DFT results

When interstitial N2 in amorphous In-Ga-O (In:Ga = 1:5) (electron chemical potential at the CBM, N2 gas reservoir) is calculated with DFT-r2SCAN (remark: a learned potential made the glass; not checked against measurements; without dispersion), the standard deviation over sites beside voids of the formation energy (charge 0) is 0.35 eV.
When interstitial N2 in amorphous In-Ga-O (In:Ga = 1:1) (electron chemical potential at the CBM, N2 gas reservoir) is calculated with HISS (remark: a learned potential made the glass; not checked against measurements; without dispersion), the standard deviation over sites beside voids of the formation energy (charge 0) is 0.53 eV.
We ran HISS on interstitial O2 in amorphous In-Ga-O (In:Ga = 2:1) (electron chemical potential at the CBM, O2 gas reservoir) (remark: a learned potential made the glass; not checked against measurements, and a related check on crystals missed; without dispersion) and found that its standard deviation over sites beside voids of the formation energy (charge 0) is 0.67 eV, its standard deviation over sites beside voids of the formation energy (charge -1) is 0.50 eV and its standard deviation over sites beside voids of the formation energy (charge -2) is 0.72 eV.
We ran HISS on a H2 molecule at an interstitial site in amorphous InGaZnO with an In:Ga:Zn ratio of 2:3:1 (electron chemical potential at the CBM, H2 gas reservoir) (remark: a learned potential made the glass; not checked against measurements) and found that its standard deviation over sites beside voids of the formation energy (charge 0, where H2 stays whole) is 0.14 eV.
We ran DFT-r2SCAN on an interstitial O2 molecule in amorphous In-Ga-Zn oxide (In:Ga:Zn = 3:1:2) (Fermi level at the conduction band minimum, against O2 gas) (remark: a learned potential made the glass; not checked against measurements, and a related check on crystals missed; without dispersion) and found that its standard deviation over sites beside voids of the formation energy (charge 0) is 0.56 eV, its standard deviation over sites beside voids of the formation energy (charge -1) is 0.32 eV and its standard deviation over sites beside voids of the formation energy (charge -2) is 0.33 eV.
We ran HSE06 (relaxed in HSE06) on interstitial O2 in amorphous Ga-Zn-O (Ga:Zn = 1:5) (electron chemical potential at the CBM, O2 gas reservoir) (remark: a learned potential made the glass; not checked against measurements, and a related check on crystals missed; without dispersion) and found that its standard deviation over sites beside voids of the formation energy (charge 0) is 0.31 eV, its standard deviation over sites beside voids of the formation energy (charge -1) is 0.39 eV and its standard deviation over sites beside voids of the formation energy (charge -2) is 0.36 eV.
When an interstitial O2 molecule in amorphous In-Ga-Zn oxide (In:Ga:Zn = 2:1:3) (Fermi level at the conduction band minimum, against O2 gas) is calculated with HSE06 (relaxed in HSE06) (remark: a learned potential made the glass; not checked against measurements, and a related check on crystals missed; without dispersion), the standard deviation over sites beside voids of the formation energy (charge 0) is 0.57 eV, the standard deviation over sites beside voids of the formation energy (charge -1) is 0.39 eV and the standard deviation over sites beside voids of the formation energy (charge -2) is 0.31 eV.
When a H2 molecule at an interstitial site in amorphous InGaZnO with an In:Ga:Zn ratio of 4:1:1 (electron chemical potential at the CBM, H2 gas reservoir) is calculated with DFT-HSE06 (remark: a learned potential made the glass; not checked against measurements), the standard deviation over sites beside voids of the formation energy (charge 0, where H2 stays whole) is 0.16 eV.